V3B4 (100) in Immm, No. 71, 7.4-Å-thick slab by DFT-LDA -> work function 5.0 eV
In5AlP6 in Pm, No. 6, neutral P vacancy (V_P) (site 6 of 6), periodic cell with 24 atoms by DFT (PBE) (remark: doubtful) -> net spin magnetisation per cell 0.479 μB, maximum local spin moment 0.053 μB
PdPt3GeSi3 in Pm, No. 6 by DFT (PBEsol) -> mean Pt–neighbor distance (10 nearest neighbors) 2.680 angstrom, mean Pd–neighbor distance (10 nearest neighbors) 2.671 angstrom
InGaS3 (10-10) in R32, No. 155, 7.4-Å-thick slab by DFT (PBEsol) -> specific surface energy 0.1 J m⁻²